Simulation summary

BiBaRb [P4/nmm]
functional: r2SCAN
ρ<sub>calc</sub>: 4.447 g/cc
mean nearest-neighbor separation: 3.693 Å
cell parameter a: 6.098 Å
c-axis length: 8.672 Å
avg. NN distance at the Bi site (8 neighbors): 3.748 Å

MgBaSe<sub>2</sub> [Pmmn]
functional: PBEsol
transverse acoustic velocity v<sub>T</sub> in polycrystalline form: 2.159 km/s
Θ<sub>D</sub> (elastic): 236.2 K

LaHBrI [R3m], at a pressure of 0.5 GPa
functional: HSE06+D3
lowest optical-branch frequency at the BZ center (negative for an imaginary mode): 82.77 cm⁻¹

RhTaZr<sub>2</sub> [Cmmm]
functional: LDA
calculated E<sub>gap</sub>: 0.00 eV

AlLaPAs [R3m]
functional: HSE06
electron effective mass m*: 0.89 m0

Al<sub>2</sub>CaTe<sub>2</sub>Se<sub>2</sub> [Pnc2], same cell size and shape as SrAl<sub>2</sub>Te<sub>2</sub>Se<sub>2</sub>
functional: PBE0
calculated E<sub>gap</sub>: 3.50 eV

Cu2ZnGeTe4 [I-4], -1% biaxial strain in the (001) plane
functional: PBEsol
V/N: 26.3 Å^3/atom

BeSrSbH [P3m1], uniaxial strain ε = -1.5% along [0001]
functional: HSE06
average transverse strain: 0.238 %